Relaxed structures from a DFT study of Ga on Si's site next to interstitial C in SiC (P63mc)

They can include metastable forms and reference structures, such as a clean host or a free molecule. Learned potentials proposed many of the starting structures, and made any amorphous part.

A periodic cell (C201GaSi199, net moment 1 μB), relaxed in DD-r2SCAN (15.1% exact exchange):
401
Lattice="15.3472 0 0 -7.6736 13.291 0 0 0 20.0951" pbc="T T T"
Si 9.209 0.002 0
Si 12.277 0.002 0
Si -1.536 2.659 0
Si 7.675 2.659 0
Si 10.743 2.66 0
Si -3.07 5.317 -0.001
Si -0.001 5.316 -0.001
Si 3.069 5.316 -0.002
Si 6.139 5.316 -0.001
Si 9.208 5.317 -0.001
Si -4.604 7.974 -0.002
Si 1.535 7.974 -0.002
Si 4.604 7.974 -0.002
Si 3.069 10.634 -0.001
C 3.069 0.003 1.879
C 6.141 0.001 1.88
C 9.209 0.002 1.882
C 12.276 0.002 1.882
C 15.345 0.001 1.88
C -1.536 2.66 1.883
C 1.532 2.66 1.879
C 4.606 2.66 1.879
C 7.675 2.66 1.883
C 10.743 2.66 1.884
C -3.07 5.318 1.884
C -0.002 5.317 1.882
C 3.069 5.317 1.88
C 6.14 5.317 1.882
C 9.209 5.318 1.884
C -4.604 7.975 1.882
C -1.535 7.974 1.881
C 1.535 7.974 1.881
C 4.604 7.974 1.881
C 7.673 7.974 1.881
C -6.14 10.634 1.88
C -3.068 10.634 1.88
C 0.002 10.634 1.879
C 3.069 10.633 1.881
C 6.136 10.634 1.879
Si -0.002 1.773 2.51
Si 3.069 1.779 2.502
Si 6.14 1.773 2.51
Si 9.209 1.773 2.512
Si 12.277 1.773 2.512
Si -1.536 4.432 2.512
Si 1.534 4.433 2.508
Si 4.605 4.433 2.508
Si 7.674 4.432 2.512
Si 10.743 4.432 2.512
Si -3.07 7.09 2.511
Si 0 7.089 2.509
Si 3.069 7.088 2.509
Si 6.138 7.089 2.509
Si 9.208 7.09 2.511
Si -4.604 9.747 2.504
Si -1.531 9.747 2.503
Si 1.536 9.746 2.507
Si 4.603 9.746 2.507
Si 7.669 9.747 2.503
Si -6.141 12.408 2.505
Si -3.068 12.408 2.505
Si 0.002 12.405 2.508
Si 3.069 12.405 2.51
Si 6.137 12.405 2.508
C -0.002 1.773 4.4
C 3.069 1.787 4.386
C 6.141 1.773 4.4
C 9.209 1.773 4.402
C 12.276 1.773 4.402
C -1.536 4.433 4.402
C 1.533 4.435 4.396
C 4.605 4.435 4.396
C 7.674 4.433 4.402
C 10.743 4.433 4.403
C -3.07 7.093 4.403
C 0 7.09 4.399
C 3.069 7.088 4.398
C 6.138 7.09 4.399
C 9.208 7.093 4.403
C -4.604 9.749 4.393
C -1.526 9.745 4.389
C 1.537 9.744 4.395
C 4.601 9.744 4.395
C 7.664 9.745 4.389
C -6.14 12.409 4.393
C -3.068 12.409 4.393
C 0.004 12.404 4.396
C 3.069 12.404 4.399
C 6.135 12.404 4.396
Si 3.069 0.022 4.997
Si 9.21 0 5.021
Si 12.276 0 5.021
Si -1.536 2.66 5.023
Si 1.532 2.665 5.016
Si 4.606 2.665 5.016
Si 7.674 2.66 5.023
Si 10.743 2.66 5.023
Si -3.07 5.32 5.023
Si 0 5.319 5.02
Si 3.069 5.316 5.02
Si 6.139 5.319 5.02
Si 9.208 5.32 5.023
Si -4.604 7.98 5.023
Si -1.531 7.977 5.019
Si 1.536 7.973 5.019
Si 4.602 7.973 5.019
Si 7.67 7.977 5.019
Si -3.059 10.63 4.996
Si 0.007 10.631 5.016
Si 3.069 10.63 5.017
Si 6.131 10.631 5.016
Si 9.197 10.63 4.996
Si -1.529 13.289 5.018
Si 7.668 13.289 5.018
C 3.069 0.046 6.873
C 9.213 0 6.905
C 12.273 0 6.905
C -1.538 2.662 6.907
C 1.529 2.668 6.894
C 4.609 2.668 6.894
C 7.676 2.662 6.907
C 10.743 2.663 6.907
C -3.07 5.323 6.908
C -0.001 5.321 6.903
C 3.069 5.315 6.904
C 6.14 5.321 6.903
C 9.209 5.323 6.908
C -4.604 7.983 6.915
C -1.53 7.979 6.905
C 1.538 7.971 6.903
C 4.601 7.971 6.903
C 7.668 7.979 6.905
C -3.053 10.627 6.875
C 0.013 10.628 6.898
C 3.069 10.627 6.899
C 6.125 10.628 6.898
C 9.192 10.627 6.875
C -1.523 13.286 6.9
C 7.661 13.286 6.9
Si -4.604 11.569 7.388
Si 1.512 0.898 7.527
Si 4.626 0.898 7.527
Si 7.682 0.889 7.536
Si 10.743 0.89 7.535
Si 13.803 0.889 7.536
Si 3.069 3.54 7.53
Si -0.003 3.551 7.533
Si 6.141 3.551 7.533
Si 9.209 3.55 7.536
Si 12.276 3.55 7.536
Si -1.533 6.206 7.533
Si 1.536 6.2 7.533
Si 4.602 6.2 7.533
Si 7.671 6.206 7.533
Si 10.743 6.21 7.537
Si -3.061 8.868 7.527
Si 0.01 8.86 7.533
Si 3.069 8.858 7.533
Si 6.129 8.86 7.533
Si 9.199 8.868 7.527
Si -1.509 11.518 7.536
Si 1.545 11.518 7.532
Si 4.593 11.518 7.532
Si 7.648 11.518 7.536
C -5.243 11.575 9.25
C -3.966 11.575 9.25
C 1.413 0.945 9.383
C 4.725 0.945 9.383
C 7.71 0.899 9.425
C 10.743 0.9 9.425
C 13.775 0.899 9.425
C 3.069 3.531 9.423
C -0.017 3.567 9.424
C 6.156 3.567 9.424
C 9.215 3.56 9.426
C 12.271 3.56 9.426
C -1.531 6.203 9.424
C 1.538 6.194 9.425
C 4.6 6.194 9.425
C 7.669 6.203 9.424
C 10.743 6.229 9.427
C -3.036 8.857 9.427
C 0.022 8.853 9.428
C 3.069 8.855 9.426
C 6.116 8.853 9.428
C 9.174 8.858 9.427
C -1.363 11.52 9.432
C 1.58 11.524 9.423
C 4.558 11.524 9.423
C 7.502 11.52 9.432
Si 6.187 0.012 10.042
Si 9.226 0.005 10.047
Si 12.26 0.005 10.047
Si 15.298 0.012 10.042
Si 1.505 2.673 10.039
Si 4.633 2.673 10.039
Si 7.684 2.669 10.045
Si 10.743 2.669 10.046
Si 13.801 2.669 10.045
Si -3.072 5.329 10.047
Si -0.002 5.32 10.047
Si 3.069 5.302 10.046
Si 6.14 5.32 10.047
Si 9.211 5.329 10.047
Si -1.508 7.956 10.049
Si 1.545 7.96 10.049
Si 4.593 7.96 10.049
Si 7.646 7.956 10.049
Ga 3.069 0.198 10.108
Si -4.604 8.003 10.052
Si -2.774 10.565 10.115
Si 0.097 10.625 10.056
Si 3.069 10.627 10.051
Si 6.041 10.625 10.056
Si 8.912 10.565 10.115
C 6.149 -0.001 11.932
C 9.213 -0.001 11.932
C 12.272 -0.001 11.932
C 15.337 -0.001 11.932
C 1.533 2.652 11.932
C 4.605 2.652 11.932
C 7.677 2.661 11.931
C 10.743 2.662 11.931
C 13.809 2.661 11.931
C -3.07 5.322 11.931
C 0.001 5.314 11.933
C 3.069 5.308 11.932
C 6.138 5.314 11.933
C 9.208 5.322 11.931
C -4.604 7.983 11.93
C -1.526 7.972 11.935
C 1.539 7.967 11.936
C 4.599 7.967 11.936
C 7.664 7.972 11.935
C 0.022 10.625 11.943
C 3.069 10.627 11.938
C 6.116 10.625 11.943
C -3.039 10.631 11.952
C 9.177 10.631 11.952
C -4.604 13.278 12.048
Si -4.604 9.751 12.547
Si -0.004 1.772 12.56
Si 3.069 1.769 12.588
Si 6.142 1.772 12.56
Si 9.21 1.773 12.559
Si 12.276 1.773 12.559
Si -1.536 4.431 12.56
Si 1.534 4.423 12.561
Si 4.604 4.423 12.561
Si 7.674 4.431 12.56
Si 10.743 4.434 12.559
Si -3.067 7.092 12.561
Si 0.006 7.081 12.566
Si 3.069 7.078 12.564
Si 6.132 7.081 12.566
Si 9.205 7.092 12.561
Si -1.506 9.736 12.588
Si 1.545 9.737 12.574
Si 4.593 9.737 12.574
Si 7.645 9.736 12.588
Si -6.149 12.413 12.58
Si -3.059 12.413 12.58
Si 0.008 12.404 12.563
Si 3.069 12.402 12.564
Si 6.13 12.404 12.564
C 10.743 4.432 14.449
C -3.069 7.092 14.45
C 9.208 7.092 14.45
C -4.604 9.754 14.442
C -0.002 1.771 14.453
C 3.069 1.781 14.472
C 6.14 1.771 14.453
C 9.209 1.772 14.45
C 12.276 1.772 14.45
C -1.536 4.431 14.45
C 1.533 4.428 14.452
C 4.605 4.428 14.452
C 7.674 4.431 14.45
C 0.001 7.086 14.454
C 3.069 7.083 14.454
C 6.137 7.086 14.454
C -1.526 9.742 14.465
C 1.539 9.741 14.46
C 4.6 9.741 14.46
C 7.665 9.742 14.465
C -6.151 12.401 14.468
C -3.058 12.401 14.468
C 0.004 12.403 14.454
C 3.069 12.402 14.454
C 6.134 12.403 14.454
Si 6.144 -0.001 15.078
Si 9.21 0 15.073
Si 12.275 0 15.073
Si 15.341 -0.001 15.078
Si -1.536 2.658 15.071
Si 1.532 2.659 15.079
Si 4.606 2.659 15.079
Si 7.674 2.658 15.071
Si 10.743 2.659 15.071
Si -3.07 5.317 15.071
Si 0 5.314 15.073
Si 3.069 5.312 15.073
Si 6.138 5.314 15.073
Si 9.208 5.317 15.071
Si -4.604 7.979 15.068
Si -1.532 7.97 15.078
Si 1.537 7.97 15.077
Si 4.602 7.97 15.077
Si 7.67 7.97 15.078
Si -3.066 10.633 15.077
Si 0.007 10.632 15.08
Si 3.069 10.631 15.079
Si 6.132 10.632 15.08
Si 9.204 10.633 15.077
Si -4.604 13.29 15.073
C 3.069 -0.001 16.958
C 6.142 0.001 16.96
C 9.209 0.001 16.957
C 12.276 0.001 16.957
C 15.344 0.001 16.96
C -1.536 2.659 16.956
C 1.532 2.658 16.961
C 4.606 2.658 16.961
C 7.675 2.659 16.956
C 10.743 2.659 16.955
C -3.07 5.317 16.954
C -0.001 5.315 16.956
C 3.069 5.314 16.957
C 6.139 5.315 16.956
C 9.208 5.317 16.954
C -4.604 7.976 16.953
C -1.534 7.973 16.959
C 1.535 7.972 16.959
C 4.603 7.972 16.959
C 7.673 7.973 16.959
C -3.069 10.63 16.959
C 0.002 10.633 16.96
C 3.069 10.633 16.96
C 6.136 10.633 16.96
C 9.208 10.63 16.959
Si 1.534 0.885 17.585
Si 4.605 0.885 17.585
Si 7.675 0.887 17.586
Si 10.743 0.888 17.584
Si 13.81 0.887 17.586
Si -0.002 3.544 17.586
Si 3.069 3.543 17.585
Si 6.14 3.544 17.586
Si 9.209 3.545 17.583
Si 12.277 3.545 17.583
Si -1.535 6.201 17.585
Si 1.534 6.2 17.585
Si 4.604 6.2 17.585
Si 7.673 6.201 17.585
Si 10.743 6.203 17.582
Si -3.07 8.86 17.585
Si 0.001 8.86 17.586
Si 3.069 8.86 17.586
Si 6.138 8.86 17.586
Si 9.208 8.86 17.585
Si -4.604 11.518 17.585
Si -1.534 11.519 17.585
Si 1.536 11.52 17.587
Si 4.603 11.52 17.587
Si 7.672 11.519 17.585
C 1.534 0.886 19.474
C 4.605 0.886 19.474
C 7.675 0.888 19.475
C 10.743 0.888 19.474
C 13.811 0.888 19.475
C -0.002 3.545 19.474
C 3.069 3.544 19.474
C 6.14 3.545 19.474
C 9.209 3.546 19.474
C 12.277 3.546 19.474
C -1.535 6.202 19.473
C 1.534 6.201 19.474
C 4.604 6.201 19.474
C 7.674 6.202 19.473
C 10.743 6.203 19.472
C -3.07 8.86 19.474
C 0 8.86 19.474
C 3.069 8.861 19.474
C 6.138 8.86 19.474
C 9.208 8.86 19.474
C -4.604 11.519 19.473
C -1.534 11.519 19.474
C 1.535 11.521 19.474
C 4.603 11.521 19.474
C 7.673 11.519 19.474
Si -0.002 0.001 20.093
Si 3.069 0.001 20.092
Si 6.14 0.001 20.093
Si 1.533 2.659 20.092
Si 4.605 2.659 20.092
Si -1.535 7.974 20.093
Si 7.673 7.974 20.093
Si -6.14 10.633 20.092
Si -3.069 10.633 20.092
Si 0.001 10.633 20.092
Si 6.137 10.633 20.092

A periodic cell (C201GaSi199, charge -1), relaxed in DD-r2SCAN (15.1% exact exchange):
401
Lattice="15.3472 0 0 -7.6736 13.291 0 0 0 20.0951" pbc="T T T"
Si -0.002 0.001 -0.001
Si 6.139 0.001 -0.001
Si 9.209 0.002 0.001
Si 12.276 0.002 0.001
Si -1.536 2.659 0.001
Si 1.533 2.659 -0.002
Si 4.605 2.659 -0.002
Si 7.674 2.659 0.001
Si 10.742 2.66 0.001
Si -3.07 5.317 0
Si -0.001 5.316 0
Si 3.069 5.316 -0.001
Si 6.139 5.316 0
Si 9.208 5.317 0
Si 1.534 7.974 0
Si 4.604 7.974 0
Si 3.069 10.634 0
C 3.069 0.003 1.877
C 6.14 0.001 1.879
C 9.209 0.001 1.883
C 12.276 0.001 1.883
C 15.345 0.001 1.879
C -1.536 2.659 1.884
C 1.532 2.661 1.878
C 4.606 2.661 1.878
C 7.674 2.659 1.884
C 10.742 2.66 1.884
C -3.07 5.317 1.883
C -0.002 5.317 1.882
C 3.069 5.317 1.881
C 6.139 5.317 1.882
C 9.208 5.317 1.883
C -1.535 7.973 1.878
C 1.534 7.974 1.881
C 4.603 7.974 1.881
C 7.673 7.973 1.878
C 10.743 7.973 1.878
C -3.068 10.633 1.875
C 0.003 10.634 1.876
C 3.069 10.634 1.881
C 6.135 10.634 1.876
C 9.206 10.633 1.875
Si -0.001 1.772 2.513
Si 3.069 1.778 2.504
Si 6.139 1.772 2.513
Si 9.208 1.773 2.514
Si 12.277 1.773 2.514
Si -1.536 4.431 2.514
Si 1.534 4.432 2.51
Si 4.604 4.432 2.51
Si 7.673 4.431 2.514
Si 10.742 4.432 2.514
Si -3.07 7.09 2.512
Si -0.001 7.089 2.511
Si 3.069 7.089 2.511
Si 6.139 7.089 2.511
Si 9.208 7.09 2.512
Si -4.605 9.746 2.503
Si -1.53 9.746 2.502
Si 1.535 9.747 2.51
Si 4.603 9.747 2.51
Si 7.668 9.746 2.502
Si -6.14 12.406 2.507
Si -3.069 12.406 2.507
Si 0 12.405 2.511
Si 3.069 12.405 2.513
Si 6.138 12.405 2.511
C -0.001 1.771 4.401
C 3.069 1.787 4.382
C 6.139 1.771 4.401
C 9.208 1.773 4.403
C 12.277 1.773 4.403
C -1.536 4.432 4.402
C 1.533 4.435 4.396
C 4.605 4.435 4.396
C 7.674 4.432 4.402
C 10.743 4.433 4.403
C -3.069 7.091 4.402
C 0 7.089 4.398
C 3.069 7.089 4.399
C 6.138 7.089 4.398
C 9.207 7.091 4.402
C -4.605 9.743 4.38
C -1.524 9.743 4.38
C 1.536 9.745 4.396
C 4.601 9.745 4.396
C 7.662 9.743 4.379
C -6.14 12.406 4.389
C -3.07 12.406 4.389
C 0.002 12.404 4.397
C 3.069 12.404 4.4
C 6.136 12.404 4.397
Si 3.069 0.019 5.003
Si -1.534 2.658 5.025
Si 1.534 2.663 5.021
Si 4.604 2.663 5.021
Si 7.672 2.658 5.025
Si 10.743 2.66 5.025
Si -3.069 5.32 5.025
Si 0 5.319 5.022
Si 3.069 5.317 5.022
Si 6.138 5.319 5.022
Si 9.207 5.32 5.025
Si -4.605 7.982 5.024
Si -1.532 7.979 5.021
Si 1.535 7.975 5.021
Si 4.603 7.975 5.021
Si 7.67 7.979 5.021
Si -3.062 10.622 4.998
Si 0.001 10.631 5.021
Si 3.069 10.631 5.02
Si 6.136 10.631 5.021
Si 9.2 10.622 4.998
Si -1.536 13.285 5.024
Si 1.534 13.29 5.024
Si 4.604 13.29 5.024
Si 7.673 13.285 5.024
C -3.063 10.614 6.849
C 9.201 10.614 6.849
C 9.211 0 6.906
C 12.274 0 6.906
C 3.069 0.065 6.86
C -1.537 2.66 6.908
C 1.528 2.67 6.897
C 4.61 2.67 6.897
C 7.675 2.66 6.908
C 10.743 2.662 6.908
C -3.07 5.321 6.908
C -0.002 5.322 6.904
C 3.069 5.317 6.905
C 6.14 5.322 6.904
C 9.208 5.321 6.908
C -4.605 7.978 6.912
C -1.531 7.977 6.905
C 1.537 7.973 6.904
C 4.601 7.973 6.904
C 7.669 7.977 6.905
C 0.004 10.632 6.901
C 3.069 10.63 6.901
C 6.134 10.632 6.901
C -1.529 13.284 6.902
C 7.666 13.284 6.902
Si 1.521 0.889 7.533
Si 4.617 0.889 7.533
Si 7.675 0.884 7.537
Si 10.743 0.888 7.536
Si 13.81 0.884 7.537
Si 3.069 3.54 7.531
Si 9.208 3.549 7.536
Si 12.277 3.549 7.536
Si 0 3.551 7.534
Si 6.138 3.551 7.534
Si -1.533 6.21 7.533
Si 1.535 6.202 7.533
Si 4.603 6.202 7.533
Si 7.671 6.21 7.533
Si 10.743 6.213 7.536
Si -3.067 8.88 7.521
Si 0.005 8.864 7.533
Si 3.069 8.86 7.533
Si 6.133 8.864 7.533
Si 9.204 8.88 7.521
Si -1.545 11.512 7.543
Si 1.537 11.516 7.533
Si 4.6 11.516 7.533
Si 7.683 11.512 7.544
Si -4.605 11.605 7.456
C -5.275 11.629 9.193
C -3.934 11.63 9.193
C 7.708 0.9 9.426
C 10.743 0.899 9.426
C 13.777 0.9 9.426
C 1.412 0.963 9.388
C 4.726 0.963 9.388
C 3.069 3.539 9.425
C -0.019 3.574 9.425
C 6.157 3.574 9.425
C 9.214 3.561 9.426
C 12.271 3.561 9.426
C -1.533 6.209 9.425
C 1.537 6.198 9.426
C 4.601 6.198 9.426
C 7.671 6.209 9.425
C 10.743 6.23 9.427
C -3.041 8.867 9.426
C 0.02 8.855 9.428
C 3.069 8.857 9.427
C 6.118 8.855 9.428
C 9.179 8.867 9.425
C -1.368 11.519 9.438
C 1.578 11.524 9.425
C 4.56 11.524 9.425
C 7.506 11.519 9.438
Si 6.178 0.01 10.037
Si 9.223 0.005 10.045
Si 12.262 0.005 10.045
Si 15.307 0.01 10.037
Si 1.506 2.678 10.04
Si 4.632 2.678 10.04
Si 7.682 2.669 10.043
Si 10.743 2.669 10.044
Si 13.803 2.669 10.043
Si -3.073 5.332 10.044
Si -0.005 5.326 10.046
Si 3.069 5.306 10.044
Si 6.143 5.326 10.046
Si 9.211 5.332 10.044
Si -4.605 8.012 10.045
Si -1.518 7.969 10.045
Si 1.542 7.965 10.047
Si 4.595 7.965 10.047
Si 7.656 7.969 10.045
Si 3.069 10.629 10.049
Ga 3.069 0.167 10.083
Si -2.821 10.597 10.114
Si 0.087 10.627 10.056
Si 6.051 10.627 10.056
Si 8.958 10.597 10.114
C 6.147 0 11.933
C 9.213 0 11.933
C 12.272 0 11.933
C 15.338 0 11.933
C -1.538 2.662 11.931
C 1.533 2.657 11.934
C 4.605 2.657 11.934
C 7.676 2.662 11.931
C 10.742 2.663 11.931
C -3.07 5.324 11.931
C 0 5.317 11.933
C 3.069 5.312 11.933
C 6.138 5.317 11.933
C 9.208 5.324 11.931
C -4.605 7.985 11.929
C -1.527 7.975 11.935
C 1.538 7.97 11.936
C 4.599 7.97 11.936
C 7.665 7.975 11.935
C 0.021 10.626 11.946
C 3.069 10.628 11.938
C 6.117 10.626 11.946
C -3.04 10.628 11.967
C 9.178 10.628 11.967
C -4.605 13.279 12.043
Si -0.002 1.771 12.557
Si 3.069 1.766 12.58
Si 6.14 1.771 12.557
Si 9.209 1.774 12.557
Si 12.276 1.774 12.557
Si -1.536 4.433 12.558
Si 1.534 4.425 12.56
Si 4.604 4.425 12.56
Si 7.674 4.433 12.558
Si 10.742 4.435 12.557
Si -3.068 7.095 12.558
Si 0.004 7.085 12.563
Si 3.069 7.081 12.562
Si 6.134 7.085 12.563
Si 9.206 7.095 12.558
Si -1.512 9.739 12.586
Si 1.543 9.74 12.572
Si 4.594 9.74 12.572
Si 7.649 9.74 12.586
Si -4.605 9.754 12.552
Si -6.145 12.412 12.578
Si -3.064 12.412 12.578
Si 0.005 12.404 12.561
Si 3.069 12.403 12.562
Si 6.133 12.404 12.561
C 9.209 1.773 14.45
C 12.276 1.773 14.45
C -1.536 4.432 14.45
C 7.674 4.432 14.45
C 10.742 4.433 14.449
C -3.069 7.092 14.45
C 9.207 7.092 14.45
C -4.605 9.753 14.448
C -0.002 1.772 14.453
C 3.069 1.782 14.47
C 6.14 1.772 14.453
C 1.533 4.43 14.453
C 4.605 4.43 14.453
C 0.001 7.087 14.454
C 3.069 7.085 14.454
C 6.137 7.087 14.454
C -1.525 9.742 14.468
C 1.539 9.742 14.461
C 4.599 9.742 14.461
C 7.663 9.742 14.468
C -6.151 12.402 14.47
C -3.058 12.402 14.47
C 0.004 12.404 14.455
C 3.069 12.403 14.454
C 6.134 12.404 14.455
Si 3.069 -0.001 15.071
Si 6.143 0 15.077
Si 9.209 0 15.072
Si 12.276 0 15.072
Si 15.342 0 15.077
Si -1.535 2.658 15.07
Si 1.533 2.659 15.076
Si 4.605 2.659 15.076
Si 7.673 2.658 15.07
Si 10.742 2.66 15.069
Si -3.07 5.319 15.069
Si 0 5.315 15.071
Si 3.069 5.314 15.072
Si 6.138 5.315 15.071
Si 9.208 5.319 15.069
Si -4.605 7.98 15.068
Si -1.532 7.972 15.077
Si 1.536 7.971 15.076
Si 4.602 7.971 15.076
Si 7.67 7.972 15.077
Si -3.066 10.633 15.076
Si 0.006 10.633 15.079
Si 3.069 10.632 15.078
Si 6.132 10.633 15.079
Si 9.204 10.633 15.076
C 3.069 0 16.958
C 6.142 0.002 16.96
C 9.209 0.002 16.956
C 12.276 0.002 16.956
C 15.343 0.002 16.96
C -1.537 2.659 16.955
C 1.532 2.659 16.96
C 4.606 2.659 16.96
C 7.675 2.659 16.955
C 10.742 2.66 16.954
C -3.07 5.317 16.954
C -0.001 5.316 16.956
C 3.069 5.315 16.957
C 6.139 5.316 16.956
C 9.208 5.317 16.954
C -4.605 7.975 16.954
C -1.535 7.972 16.959
C 1.535 7.973 16.959
C 4.603 7.973 16.959
C 7.672 7.972 16.959
C -3.069 10.631 16.959
C 0.002 10.634 16.961
C 3.069 10.634 16.96
C 6.136 10.634 16.961
C 9.207 10.631 16.959
Si 1.534 0.886 17.585
Si 4.604 0.886 17.585
Si 7.675 0.888 17.586
Si 10.742 0.888 17.584
Si 13.81 0.888 17.586
Si -0.002 3.544 17.585
Si 3.069 3.543 17.585
Si 6.14 3.544 17.585
Si 9.208 3.545 17.583
Si 12.277 3.545 17.583
Si -1.535 6.201 17.585
Si 1.534 6.201 17.585
Si 4.604 6.201 17.585
Si 7.673 6.201 17.584
Si 10.743 6.203 17.582
Si -3.07 8.86 17.585
Si 0 8.86 17.585
Si 3.069 8.86 17.586
Si 6.138 8.86 17.585
Si 9.208 8.86 17.585
Si -4.605 11.519 17.584
Si -1.534 11.52 17.585
Si 1.535 11.521 17.587
Si 4.602 11.521 17.587
Si 7.672 11.52 17.585
C 1.533 0.887 19.473
C 4.605 0.887 19.473
C 7.675 0.888 19.474
C 10.742 0.888 19.474
C 13.81 0.888 19.474
C -0.002 3.545 19.473
C 3.069 3.544 19.474
C 6.14 3.545 19.473
C 9.208 3.545 19.473
C 12.277 3.545 19.473
C -1.536 6.201 19.473
C 1.534 6.202 19.474
C 4.604 6.202 19.474
C 7.674 6.201 19.473
C 10.742 6.202 19.471
C -3.07 8.86 19.472
C 0 8.861 19.473
C 3.069 8.861 19.474
C 6.138 8.861 19.473
C 9.208 8.86 19.472
C -4.605 11.519 19.472
C -1.534 11.52 19.472
C 1.536 11.521 19.474
C 4.602 11.521 19.474
C 7.672 11.52 19.472
Si 3.069 0.001 20.093
Si -4.605 7.973 20.093
Si -1.536 7.973 20.093
Si 7.673 7.973 20.093
Si -6.14 10.633 20.092
Si -3.069 10.633 20.092
Si 0.001 10.634 20.092
Si 6.137 10.634 20.092
